{"compound": "diffusion of the As interstitial or interstitialcy along the Σ5 (210)[001] symmetric tilt grain boundary in diamond-cubic Si", "system": "charge 0", "method": "DD-PBE0", "remark": "not checked against measurements; its electronic state is unsure", "segregation energy ΔE_seg measured from the same defect in the bulk Si lattice (negative = attractive) [eV]": -1.64}